## cyclo[C(CHCH)CHCHCHCHCH]* + O* → cyclo[C(CHC)CHCHCHCHCH]* + OH* on Ru(0001)
harmonic transition-state theory on rev-vdW-DF2 results
remark: this method missed its lab check on barriers
log10 of the site-normalized forward rate constant in s⁻¹ at unit coverages, 200 °C: -1.1
log10 of the site-normalized forward rate constant in s⁻¹ at unit coverages, 300 °C: 1.4
log10 of the site-normalized forward rate constant in s⁻¹ at unit coverages, 400 °C: 3.2
log10 of the reverse reaction rate per site in s⁻¹ at unit coverages and 300 °C: 5.2